First-principles data

## oxidation of the Ge–Si bond in the SiGe cluster model Ge(SiH3)F2-SiH3 by HO2⁻ in water, 3 further explicit waters, etchant at 1 mol/L, multistep oxidation
ωB97M-V/SMD//B3LYP-D4 results
remark: this method missed its lab check; no saddle was found, so a constrained structure stands in for it
relative electronic energy of TS1 (Ge–O bond forming, separated reactants = 0): -43.2 kJ mol⁻¹